{"formula": "weberite-type La3NbO7", "sg": "Pnma, #62", "case": "biaxially strained by -1.2% in the (100) plane", "xc": "HISS", "calculated Eg [eV]": 5.12, "experiment": "unstrained La3NbO7 (phase not stated): band gap 3.9 eV (powder)"}
{"formula": "trigonal CaRhO6Br", "sg": "P312, #149", "case": "biaxially strained by +2.4% in the (0001) plane", "xc": "B1WC", "calculated Eg [eV]": 2.23}
{"formula": "Pb4H6Cl10Si4", "sg": "P-1", "xc": "HSE06+D3(BJ)", "calculated Eg [eV]": 2.95}
{"formula": "rhombohedral calcium fluorosilicate (CaSiF6)", "sg": "R-3, #148", "case": "uniaxially strained by -1% along [0001]", "xc": "GLLB-SC", "calculated Eg [eV]": 13.89}